Computed values

## β-aluminium titanate, under uniaxial strain of -1% in the [001] direction
LDA results
calculated smallest direct gap: 3.192 eV

## BeZnCd2SeTe3 (Amm2, No. 38)
PBEsol results
remark: doubtful
static dielectric constant: 11

## ScCuSe2 (R-3m, No. 166)
PBEsol results
formation energy: -1.0 eV per atom

## YAgSeS (P3m1, No. 156), -1% isotropic strain within the (0001) plane
HSE06 results
calculated band gap: 2.6 eV

## CdAl4As4Te (R3m)
LAK results
electron effective mass: 0.37 electron masses

## LaAu5 (P6/mmm, No. 191)
r2SCAN+D3(BJ) results
volume: 21 Å³ per atom

## MAX-phase Ti2GaN
PBEsol results
volume: 13 Å³ per atom

## YCd2SbO6 (R3, No. 146), [0001]–[11-20] shear strain: +2.25%
HSE06 results
mean distance to the nearest neighbour: 2.053 Å
shortest distance from Y to its first shell of neighbours: 2.194 Å
longest distance from Y to its first shell of neighbours: 2.332 Å

## RuIr2Ag (P3m1, No. 156)
MACE-MPA-0 (machine-learned potential) results
bulk modulus: 237 GPa

## Cs2PbF6 (P-3m1, No. 164), 3 GPa
PBEsol results
calculated smallest direct gap: 3.804 eV

## InGaAlP3 (P3m1, No. 156)
MACE-MPA-0 (machine-learned potential) results
elastic constant C44: 32.21 GPa
Poisson's ratio (Hill average): 0.296
Vickers hardness (empirical estimate): 5.755 GPa
longitudinal speed of sound in a polycrystal: 5.952 km/s
transverse speed of sound in a polycrystal: 3.205 km/s
elastic Debye temperature: 376.2 K

## Sc4InGeC2 (P-6m2, No. 187)
PBEsol results
formation energy: -0.7 eV per atom

## strontium thioaluminate (Cccm, No. 66), with the lattice vectors of SrAl2Se4
LDA results
calculated smallest direct gap: 3.201 eV

## VFe3 (Pm-3m)
PBEsol results
remark: doubtful
density of states within about 0.2 eV of the Fermi level: 0.949 states/eV per atom
mean Fermi velocity: 3.677 10⁵ m/s
spin polarisation near the Fermi level: -35.03 %
largest spin moment on one atom: 1.091 μB

## AlBN2 (Pmc21, No. 26), 6 GPa
r²SCAN results
longest distance from Al to its first shell of neighbours: 1.870 Å
change in volume: -2.085 %

## Cs2Hg3Zr2S8 (P-1, No. 2)
HSE06 results
calculated band gap: 3.0 eV

## BaSr5SSe3Te2 (Cm)
HSE06 results
calculated smallest direct gap: 2.736 eV

## YWN3 (Cmcm, No. 63)
HSE06 results
calculated band gap: 2.1 eV

## Ti3NbC2 (R-3m)
HSE06 results
volume: 13 Å³ per atom

## TlCdBiCl6 (P312)
PBEsol results
lowest optical phonon at the zone centre (negative if imaginary): 27.09 cm⁻¹
mean electronic relative permittivity: 3.748
long-wavelength refractive index (mean over directions): 1.936
birefringence (extraordinary less ordinary index): -0.089

## Na2HfCl4Br2 (I4/m, No. 87)
evGW0@r2SCAN results
calculated smallest direct gap: 6.840 eV

## CV2 (P-3m1, No. 164)
AM05 results
remark: without LO-TO splitting
highest zone-center phonon: 706 cm⁻¹

## Ti2Si3C5 (P3m1)
PBEsol results
lowest optical phonon at the zone centre (negative if imaginary): 73.74 cm⁻¹

## WZ indium(III) arsenide
PBEsol results
highest zone-centre vibration of the computed cell: 219.1 cm⁻¹

## Cs4ZnSb2 (R-3m, No. 166)
PET-MAD-S 1.6 (machine-learned potential) results
volume: 53 Å³ per atom

## SnZn4S5 (Imm2)
PBEsol results
electron effective mass: 0.68 electron masses

## Zn2Si (Fm-3m, No. 225)
PET-OMAD-S (machine-learned potential) results
bulk modulus: 86 GPa

## SrMgAg5 (I-4m2)
PBEsol results
volume: 20 Å³ per atom

## HfGeTe (P4/nmm, No. 129)
r²SCAN results
calculated band gap: 0.0 eV

## Nb2MoAl9 (Fmmm, No. 69)
r²SCAN results
calculated band gap: 0.0 eV

## ordered Mg0.75Zn0.25Se0.5Te0.5 (Amm2, No. 38)
HISS results
calculated band gap: 2.7 eV

## In2GaTe3 (P-3m1), +2% biaxial strain in the (0001) plane, other dimensions held
vdW-DF2 results
calculated band gap: 0.0 eV